NaCaLuH₆ (P-6, #174), neutral Na on the Lu site (Na_Lu), vs. pure elements, 54 atoms/cell by MS0 (remark: doubtful: it includes the strain energy of another functional's geometry) -> formation energy 7.41 eV
Mn3Ir (Pm-3m), (111) surface, 6.2 Å film by rev-vdW-DF2 (remark: doubtful: it includes the strain energy of another functional's geometry) -> surface energy 2.68 J/m2
AgCdInS3 (Cm), (010) surface, 4.1 Å film by DFT-PBEsol -> electron affinity 4.10 eV
CaMg₅Sc₄ (P4/mmm, #123), neutral vacant Mg site (Vac_Mg) (site 2 of 3), cell size N_atoms = 40 by DFT (r2SCAN) -> mean outward shift of the defect site's first shell of neighbours -0.027 Å, largest shift of a host atom 0.092 Å
Zr₆FeBi₂ (P31m, #157), Sb-for-Bi substitution (Sb_Bi), substituted fraction x = 1/6 by DFT (r2SCAN) (remark: doubtful: the cells may differ in a second way, such as a distortion that only some of them made, so their differences needn't come from the stated change) -> density of states within about 0.4 eV of the Fermi level 0.860 states/eV per atom
Mn₂PAs (Pmn2₁, #31), neutral P on the Mn site (P_Mn) (site 2 of 2), cell size N_atoms = 32 by DFT (LDA) -> density of states within about 0.4 eV of the Fermi level 0.616 states/eV per atom, spin polarisation near the Fermi level -34.08 %, net spin moment of the cell 18.16 μB, largest spin moment on one atom 2.201 μB
Ti₂Rh₄Ni₂B (I4/mmm, #139) by PET-OMat-S (machine-learned potential) -> volume 12.9 Å³/atom
K₂TiF₅ (Immm, #71) by N12 -> net magnetic moment 0.12 μB/atom
WSn₃S₅Se₃ (Cm, #8), P-for-S substitution (P_S) (site 1 of 3), substituted fraction x = 1/10 by DFT-PBEsol -> substitution energy 1.52 eV
Si₄CGe₃ (P3m1, #156), (11-20) surface plane, 3.7 Å thick film by hybrid DFT (HSE06) -> ionization energy 5.38 eV
Pt₃Ag (P-6m2, #187), Au-for-Ag substitution (Au_Ag), substituted fraction x = 1/9 by hybrid DFT (HSE06) -> density of states within about 0.4 eV of the Fermi level 0.696 states/eV per atom
CaNiSb2 (P4/nmm), (100) surface, 4.3 Å film by r2SCAN+rVV10 -> work function 4.46 eV
Ti₆Rh₇Al₁₆ (Fm-3m, #225) by DFT (LDA) -> density of states within about 0.4 eV of the Fermi level 0.538 states/eV per atom
CaLa₂CoO₆ (R-3, #148), Sr-for-La substitution (Sr_La), substituted fraction x = 1/8 by DFT-PBEsol -> density of states within about 0.4 eV of the Fermi level 0.392 states/eV per atom, spin polarisation near the Fermi level -92.52 %, net spin moment of the cell 5 μB, largest spin moment on one atom 0.925 μB
Sc₄TiN₄ (I4/m, #87), (100) surface plane, 13.9 Å thick film by OFR2 -> density of states within about 0.2 eV of the Fermi level 0.483 states/eV per atom
Ag₂Au₇Cu (Pm, #6) by r2SCAN+SOC -> computed band gap 0.00 eV
In3SeF7, neutral F vacancy (site 1 of 3) in a sheet, 33-atom cell by DFT-PBEsol (remark: doubtful) -> net spin moment of the cell 0.500 μB, largest spin moment on one atom 0.029 μB
SnZrCl₆ (R-3, #148), neutral vacant Sn site (Vac_Sn), cell size N_atoms = 32 by DFT-PBEsol -> computed widest gap near the Fermi level 1.092 eV, computed gap between filled and empty levels 0.671 eV
Ba4Ta2O9 (P63/m) by DFT (LDA) (remark: doubtful: it includes the strain energy of another functional's geometry) -> formation energy -3.27 eV/atom
Sn2ZrTiS4Se4 (P-1) by vdW-DF-C09 (remark: doubtful: it includes the strain energy of another functional's geometry) -> formation energy -0.91 eV/atom
Hf₂ZrTiPd₄Ge₈ (I4mm, #107) by SevenNet-0 (machine-learned potential) -> shear modulus (Hill average) 33.56 GPa, Young's modulus (Hill average) 92.47 GPa, highest zone-centre vibration of the computed cell 229.3 cm⁻¹, energy of mixing from HfTiPd2Ge4 and HfZrPd2Ge4 in the P4mm structure 4.828 meV/atom, Poisson's ratio (Hill average) 0.378, longitudinal speed of sound in a polycrystal 4.342 km/s
VW₅Mo₆ (Immm, #71) by DFT-PBEsol (remark: without LO-TO splitting) -> highest zone-center phonon frequency 265 cm-1
WCoNi₂ (I4/mmm, #139), Al-for-Ni substitution (Al_Ni), substituted fraction x = 1/18 by DFT (r2SCAN) -> density of states within about 0.4 eV of the Fermi level 0.738 states/eV per atom
InAl3As3Sb (P3m1), (11-20) surface, 4.2 Å film by N12-SX -> computed band gap 2.47 eV
Ti2TaSn (P42/mmc), neutral Ti-on-Ta antisite, 32-atom cell, from the pure elements by r2SCAN+SOC -> formation energy -0.48 eV
FeCo₇Ni₂ (P3m1, #156), Zn-for-Co substitution (Zn_Co) (site 3 of 7), Zn doping level: 14.3% by AM05 -> density of states within about 0.4 eV of the Fermi level 0.962 states/eV per atom, spin polarisation near the Fermi level -47.71 %, largest spin moment on one atom 2.307 μB
CdSiP₂ chalcopyrite by hybrid DFT (HSE06) -> computed widest gap near the Fermi level 2.009 eV, computed gap between filled and empty levels 2.009 eV; vs experiment: band gap 2.21 eV (chalcopyrite)
MgCd₂Zn₂O₅ (Cm, #8), Fe-for-Zn substitution (Fe_Zn) (site 2 of 2), substituted fraction x = 1/6 by DFT-PBEsol (remark: doubtful: the moment doesn't fit the electron count, so bands are partly filled on this k-mesh) -> net spin moment of the cell 4.815 μB, largest spin moment on one atom 3.600 μB
Ti₆N (P-31m, #162), O-for-N substitution (O_N), substituted fraction x = 1/4 by MACE-MPA-0 (machine-learned potential) -> substitution energy -1.80 eV
RuNbO4 (P-421m) by DFT (r2SCAN) -> lattice constant a 4.789 Å, lattice constant c 5.791 Å, density 6.450 g/cm³, mean distance to the nearest neighbour 1.971 Å, shortest distance between two atoms 1.939 Å
Na₅AgAs₂ (C2/m, #12) by PBEsol+D3 -> volume 22.6 Å³/atom
TiCo₂Al₂ (I4mm, #107) by DFT-PBEsol (remark: without LO-TO splitting) -> highest zone-center phonon frequency 375 cm-1